At the DFT-r2SCAN level, a Ga atom (bonded to 4 O; 2.99 Å from the defect) at interstitial H (charge -1; as H on metal; nearest metals Zn at 1.6 Å, Zn at 1.7 Å, Ga at 3.0 Å, In at 3.1 Å and Zn at 3.1 Å) in InGaZnO4 (amorphous, low density, 5.24 g/cm³) (remark: not checked against measurements; a learned potential made the glass; usually not the lowest form at this charge; includes a lasting rearrangement of the glass; without the cell's charged background, about 0.2 eV higher per unit of positive charge; with the core hole its sign may differ) shows an initial-state contribution to the Ga 1s binding energy shift from the average over Ga atoms in the defect-free film of -0.23 eV and an initial-state contribution to the Ga 1s binding energy shift, referenced to the same atom with no defect present of 0.51 eV. According to B2GP-PLYP-D3(BJ)//ωB97X-D3(BJ), gaseous NiF(OH) (name: fluoro(hydroxo)nickel) (remark: not checked against measurements; an electronic state is unsure) has a first vertical ionization energy of 11.51 eV. At the ωB97X-D3(BJ) level, gaseous RhO2 (name: rhodium dioxide) shows a zero-point energy EZP of 0.120 eV. At the B2GP-PLYP-D3(BJ)//ωB97X-D3(BJ) level, gaseous NiHBr (name: bromohydridonickel) (remark: not checked against measurements) shows a first vertical ionization energy of 10.40 eV, an adiabatic IE with rearrangement upon ionization of 7.78 eV, an EA (vertical) of 2.84 eV, an EA_ad of 3.05 eV and an anion vertical detachment energy of 3.07 eV. At the RPBE//rev-vdW-DF2 level, CoCp adsorbed on Co/Si-terminated CoSi2(110) (remark: the same calculation in rev-vdW-DF2 missed its lab check) shows a formation energy referenced to solid Co and gas-phase CH4 and H2 of 5.79 eV. According to ωB97M(2) with measured sublimation enthalpies, the reaction Rh(EtCp)(cod)(g) + 39/2 H2(g) → Rh(s) + 15 CH4(g) (cod: 1,5-cyclooctadiene) (remark: the same calculation in ωB97M-V missed its lab check) has an enthalpy change of the reaction at 298 K of -13.46 eV. According to rev-vdW-DF2, the MoSSe-on-MoSe2 bilayer in metal-over-metal AbA CbC stacking (S-Mo-Se, S facing MoSe2) (atomic planes listed from the bottom, A/B/C for anions, layers strained to share one in-plane unit cell) (remark: not checked against measurements) has an electrostatic potential of the top vacuum region relative to the bottom one of 607.6 mV, an interlayer shear mode frequency in the rigid-layer approximation of 15.2 1/cm and a layer-breathing mode (LBM) frequency for rigid layers of 28.9 1/cm. At the DFT-r2SCAN level, an O atom (bonded to 1 In, 1 Ga and 2 Zn; 3.68 Å from the defect) at an O vacancy holding one H (charge +1; as H on metal; the missing O was bonded to 2 Ga and 1 Zn; nearest metals Ga at 1.8 Å, Zn at 2.1 Å, Ga at 2.3 Å, Zn at 2.9 Å and In at 3.2 Å) in non-crystalline In–Ga–Zn oxide with [In]:[Ga]:[Zn] = 2:1:2 (remark: not checked against measurements; a learned potential made the glass; without the cell's charged background, about 0.2 eV higher per unit of positive charge; with the core hole its sign may differ) shows an initial-state contribution to the O 1s binding energy shift from the average over O atoms in the defect-free film of 0.02 eV and an initial-state contribution to the O 1s binding energy shift, referenced to the same atom with no defect present of -0.03 eV. According to LAK + Boltzmann transport with a constant relaxation time, SrCa2In2Ge (Cmcm, no. 63) (r2SCAN-relaxed structure, a < b < c) (remark: the same calculation in r2SCAN missed its lab check on Hall coefficients for a constant mean free path; so anisotropic that a polycrystal's value can lie far from the mean) has an ordinary Hall coefficient R0 at 295 K in a weak field parallel to a (negative for electron-like carriers) of 19.6 ×10⁻¹⁰ m³/C, an ordinary Hall coefficient for B ∥ b and ωcτ ≪ 1 at 295 K (RH < 0 for electrons) of -4.99 ×10⁻¹⁰ m³/C, a weak-field ordinary Hall constant at 295 K for a c-axis field (positive if hole-like) of -11.4 ×10⁻¹⁰ m³/C and a direction-averaged initial slope dρ_H/dB of the ordinary Hall resistivity at 295 K (negative if electron-like) of 1.05 ×10⁻¹⁰ m³/C. At the r2SCAN ΔSCF on r2SCAN+rVV10 geometries level, a surface Si atom (bonded to O and 3 Si; 2.6 Å below the adsorbate-free surface's top heavy atom) beside reacted H2O2 (split into 2 × OH (on Si)) on OH/H-terminated Si(100)-(2×1) (one of each per dimer, all OH on the same side of the dimer row) (adsorbed at an areal density of 0.85/nm²) (remark: other products may be lower) shows a Si 2p3/2 core-electron binding energy (CEBE) from the adsorbate-free substrate's vacuum level on a scale anchored to one measured line of 104.47 eV, a ΔBE(Si 2p3/2) vs. the substrate peak of 0.90 eV, a Si 2p3/2 core-level shift excluding final-state screening, relative to the same line of the substrate of 0.56 eV and a final-state component of the Si 2p3/2 CLS (referenced to the substrate line) of 0.34 eV. According to RPBE on r2SCAN geometries, slip by 1/2[1-11] on (110) in FeAl (Pm-3m) (remark: not checked against measurements) has an unstable SFE with both in-plane and out-of-plane relaxation of 744 mJ/m². According to RPBE, Sigma-3 (33-1)/(1 1 13)[1-10] asymmetric tilt grain boundary in face-centered cubic Ir (remark: the same calculation in r2SCAN missed its lab check) has a grain boundary energy of 1.203 J/m². According to harmonic transition-state theory on RPBE//rev-vdW-DF2, the elementary step W(CH3)5* + * → W(CH3)4* + CH3* on tetragonal WSi2(112) with Si termination (remark: further bonds break past the saddle) has a log10 of the rate constant of the forward reaction in s⁻¹ at 200 °C of 13.0, a log10 of the rate constant of the forward reaction in s⁻¹ at 300 °C of 13.1, a log10 of the rate constant of the forward reaction in s⁻¹ at 400 °C of 13.1 and a log₁₀(k_−1/s⁻¹), reverse step, per site with θ = 1 for each reacting adsorbate, T = 300 °C of -8.7. According to DFT-r2SCAN, an O atom (bonded to 2 Ga and 1 Zn; 3.05 Å from the defect) at interstitial H (charge -1; as H on metal; nearest metals In at 1.8 Å, Ga at 2.7 Å, Ga at 2.7 Å, Zn at 2.8 Å and Zn at 2.9 Å) in non-crystalline In–Ga–Zn oxide with [In]:[Ga]:[Zn] = 1:3:2 (remark: not checked against measurements; a learned potential made the glass; usually not the lowest form at this charge; without the cell's charged background, about 0.2 eV higher per unit of positive charge; with the core hole its sign may differ) has an initial-state contribution to the O 1s binding energy shift from the average over O atoms in the defect-free film of -0.13 eV and an initial-state contribution to the O 1s binding energy shift, referenced to the same atom with no defect present of 0.02 eV. At the RPBE-D3//r2SCAN+rVV10 level, EtSH adsorbed on hydroxylated α-Al2O3(0001), with 15.3 bridging OH per nm² (molecular adsorption, coverage 0.73 nm⁻²) (remark: not checked against measurements) shows an adsorption energy E_ads (negative = exothermic) of -0.60 eV. At the rev-vdW-DF2 level, K adatom on free-standing monolayer 2H-MoS2 (remark: a shallow level, mostly set by the cell's size; depends on the cell's size; such values missed their lab check) shows a (+1/0) defect level above the top of the valence band of 1.38 eV, a (+1/0) defect level below the bottom of the conduction band of 0.35 eV and an absolute (+1/0) transition level (vacuum level = 0) of -4.78 eV. According to DFT-r2SCAN, a Zn atom (bonded to 4 O; 3.42 Å from the defect) at interstitial H (charge -1; as a hydroxyl; nearest metals Zn at 2.3 Å, Zn at 2.4 Å, Zn at 2.5 Å, Zn at 2.7 Å and Zn at 2.9 Å) in non-crystalline In-Zn oxide of metal composition In:Zn = 1:3 (remark: not checked against measurements; a learned potential made the glass; it may ionize in a larger cell; metals trap two of the electrons, and in HSE06 such forms are almost never as stable as charge +1; includes a lasting rearrangement of the glass; without the cell's charged background, about 0.2 eV higher per unit of positive charge; with the core hole its sign may differ) has an initial-state contribution to the Zn 1s binding energy shift from the average over Zn atoms in the defect-free film of -0.14 eV and an initial-state contribution to the Zn 1s binding energy shift, referenced to the same atom with no defect present of 0.06 eV. At the DFT-r2SCAN level, O-doped wurtzite Ga0.75Sc0.25N with O on 12.5% of anion sites and charge-compensating vacancies on 4.17% of cation sites (no applied stress, one quasirandom Ga34Sc12N42O6 supercell, lowest-energy route found for polarity inversion of 48 f.u., path unconstrained) (remark: not checked against measurements) shows a ferroelectric switching barrier of 77.5 meV per formula unit. At the BEEF-vdW on rescaled rev-vdW-DF2 geometries level, the θ-CuAl2(001) slab with one Sb atom substituted at the Cu site 3.5 Å below its Al-terminated surface (remark: the same calculation in rev-vdW-DF2 missed its lab check on pure metals) shows a substitution energy E_sub with SbH3 gas minus 3/2 H2 as the Sb reservoir and solid Cu as the Cu reservoir of 0.91 eV. According to r2SCAN with semicore states, a Zn atom (bonded to 5 O at 1.95 to 2.28 Å) in amorphous In-Ga-Zn oxide (In:Ga:Zn = 2:3:1) (defect-free, quenched sample 1) (remark: such values missed their lab check; a learned potential made the glass; the sign means little, as η is near 1) has a zinc-67 quadrupolar coupling C_Q of 19.5 MHz. At the r2SCAN+rVV10 level, tetragonal (P42/nmc) Hf0.5Zr0.5O2 co-doped with La on 3.12% and Al on 3.12% of the cation sites, with compensating vacancies on 1.56% of the O sites (zero stress, one Hf15Zr15LaAlO63 special quasirandom structure (SQS)) (remark: this method missed its lab check; the tetragonal cell is distorted, and is tetragonal only on average) shows an energy relative to the polar orthorhombic Pca2_1 phase of 4.3 meV per formula unit. According to PBEsol ΔSCF on r2SCAN+rVV10 geometries, a surface O atom (bonded to Si, and to Si of the adsorbate; level with the adsorbate-free surface's top heavy atom) beside the adsorbed product of the step O-SiMe2(NMe2)* + H2O2 → O-SiMe2(OOH)* + HNMe2 (earlier: SiMe2(NMe2)2 binds at O-H and loses NMe2 as HNMe2) on (101) surface of α-cristobalite SiO2 with a single-silanol density of 4.9 nm⁻² (adsorbed at an areal density of 0.61/nm²) (remark: its lab check passed, but had no case like this; the product may have lower forms) has an O 1s core-electron binding energy (CEBE) from the adsorbate-free substrate's vacuum level on a scale anchored to one measured line of 537.71 eV and a ΔBE(O 1s) vs. the substrate peak of -0.23 eV. At the CCSD(T)//ωB97X-D3(BJ) level, the gas-phase dissociation GaMe2F → GaMeF + CH3 (remark: not checked against measurements) shows a D_0 of 3.25 eV. According to transition-state theory on rev-vdW-DF2//r2SCAN+rVV10, the etch step (*Ge)2(*GeBr)GeBr + HBr(g) → (*Ge)2GeBr2 + *GeHBr (HBr breaking the Ge-Ge dimer bond) on Ge(100)-(2×1):Br with one Br per dimer atom (simulation cell of 1.28 nm²) (remark: r2SCAN+rVV10 missed its lab check on barriers) has a log10 of the rate of passage through the TS in s⁻¹ per free site from the gas-phase reactant at 1 Torr and 25 °C of -19.7, a log10 of the rate of passage through the TS in s⁻¹ per free site from the gas-phase reactant at 1 Torr and 250 °C of -10.0, a log10 of the rate of passage through the TS in s⁻¹ per free site from the gas-phase reactant at 1 Torr and 600 °C of -4.7, a log10 k (k in s⁻¹, reaction from the adsorbed state, 25 °C) of -13.9 and a log10 k (k in s⁻¹, reaction from the adsorbed state, 250 °C) of -3.2. At the r2SCAN on PBEsol geometries level, randomly located tungsten vacancy defects (V_W) in W2N (I4_1/amd, no. 141) (6.2 defects per 100 lattice sites, i.e. 9% of the W sublattice) shows a g(EF), electronic density of states per atom at the Fermi level of 0.39 states/(eV atom). At the DFT-HSE06 level, H on O's site in a stack of amorphous HfO2 between Pt(111) electrodes (1.9 Å from the terminating plane of the electrode at interface 1, local bonding 2 Hf + 1 Pt, density per area 9.9×10¹³ cm⁻²) (remark: one site in one model; the defect moves or rebonds away from this site; includes a wider rearrangement of the stack; run without spin; only its sign was checked against measurements) shows an electron injection barrier shift (positive = EWF increase) of -0.25 eV. At the B3LYP-D4/C-PCM level, the third TS of aqueous Si–N bond scission by HF in SiF3-N(SiH3)2 (a molecular model of silicon nitride) (3 further explicit waters, etchant at 1 mol/L, associative path; at this point: Si-O forms) shows a Si–N distance to the leaving group of 1.941 Å, an imaginary-mode frequency νi (magnitude) of 85 1/cm, a Si···O distance for the bond being formed of 3.007 Å and an angle θ between the incipient bond and the bond to the leaving group (LG) of 87 degrees. At the RPBE//r2SCAN+rVV10 level, the removal of one surface atom as H2O(g) on HBr-treated amorphous HfO2 (bare before treatment, 10.0 HBr/nm² adsorbed) (surface area of 1.20 nm² per cell) (remark: not checked against measurements; a rebuilt layer, which a real surface needn't reach; an upper bound; one patch of a glass that a learned potential made) shows a lowest-energy removal cost among the sites examined, any ligands taken off the surface of 0.88 eV. According to HSE06 ΔSCF on r2SCAN+rVV10 geometries, a Hf atom (in C6H18HfN3; bonded to 3 N, and to 4 O of the surface) of the adsorbed product of the step O-H* + Hf(NMe2)4 → O-Hf(NMe2)3* + HNMe2 on hydroxylated β-Ga2O3(010), with 5.8 terminal OH and 5.8 bridging OH per nm² (coverage 0.73 per nm²) (remark: its lab check passed, but had no case like this; its calibration, in a metal, may not carry over; the product may have lower forms; less sure for a transition metal in a compound) has a Hf 4f7/2 core-electron binding energy (CEBE) from the adsorbate-free substrate's vacuum level on a scale anchored to one measured line of 20.51 eV. According to optB88-vdW on rev-vdW-DF2 geometries, an ordered monolayer of the alkyne C10H18 (R-C≡CH → RCC* + ½ H2, R = octyl) on clean Cu(111) single-crystal surface (molecules packed at 5.21 per nm², 2 to a cell) (remark: not checked against measurements; noisy by about 0.05 eV) has a surface work function prior to functionalisation of 5.08 eV. At the DFT-r2SCAN level, O_{i} in bixbyite In2O3 (charge state 0) (remark: such values missed their lab check) shows a ΔEB(O 1s) w.r.t. perfect bulk (initial-state approx., 1 atom, 0.0 Å from defect center) of 1.16 eV, a ΔEB(O 1s) w.r.t. perfect bulk (initial-state approx., 1 atom, 1.5 Å from defect center) of 1.73 eV, a ΔEB(O 1s) w.r.t. perfect bulk (initial-state approx., 1 atom, 2.7 Å from defect center) of -0.12 eV, an initial-state O 1s core-level binding energy shift relative to the pristine crystal, averaged over 2 atoms at 2.8 Å from the defect center (lower value of 2 inequivalent site types at that distance) of -0.05 eV, an O 1s BE(defective) − BE(pristine), initial state only, single atom, higher-valued of 2 kinds of site at 2.8 Å from the defect centre of 0.04 eV and an initial-state O 1s ΔBE referenced to the defect-free host (1 atom, distance to defect center 2.9 Å, algebraic minimum over 2 nonequivalent sites at that distance) of -0.11 eV. At the DLPNO-CCSD(T)/CBS//B3LYP-D4 plus ωB97M-V/SMD solvation level, the aqueous oxidation of the Si-H bond of Si(SiH3)3-H (a cluster model of silicon) by H2O2 (3 further explicit waters, etchant at 1 mol/L, an alternative to the lowest path found, one-step oxidation) (remark: this method missed its lab check; a closed shell was kept, though an open one is lower) shows a largest free energy barrier at 25 °C measured from the reactants or any preceding minimum of 149.5 kJ/mol.